Crystal  Case  Functional  Computed band gap Eg [eV]
Mg2Pd3Sb (magnesium palladium antimonide)  (11-20)-oriented slab, ~9 Å thick, indexed on the ordered crystal's axes  GGA-PBEsol  0.00